Calculated properties

Calculations on scheelite-type HfSiO4 with DFT-r2SCAN yield an ion-clamped dielectric constant of 4.02, a lowest optical phonon frequency at Γ of 151 cm^-1 and a maximum zone-center phonon frequency with LO-TO splitting of 1026 cm^-1. Experimentally, HfSiO4 (phase not stated) has an electronic permittivity of 3.8.
Calculations on Rb2 Se4 Te1 (#12) with DFT-r2SCAN yield an ion-clamped dielectric constant of 7.13.
With PBEsol+U, we obtain for As6 Mg4 Mn5 O24 (#14) an ion-clamped dielectric constant of 3.30, a lowest optical phonon frequency at Γ of 45 cm^-1 and a maximum zone-center phonon frequency with LO-TO splitting of 876 cm^-1.
With DFT-r2SCAN, we obtain for NiC4N3 (Fmmm) an ion-clamped dielectric constant of 5.73.
With DFT-r2SCAN, we obtain for F1 O2 V1 (#14) an ion-clamped dielectric constant of 4.45.
With DFT-r2SCAN, we obtain for Cs2MgFe(CN)6 (Fm-3m) an ion-clamped dielectric constant of 2.88.
With DFT-r2SCAN, we obtain for Pb3 S4 Sr1 (#221) an ion-clamped dielectric constant of 11.44.
Calculations on Ag2GeS3 (Cmc21) with DFT-r2SCAN yield an ion-clamped dielectric constant of 7.18, a lowest optical phonon frequency at Γ of 26 cm^-1 and a maximum zone-center phonon frequency with LO-TO splitting of 438 cm^-1.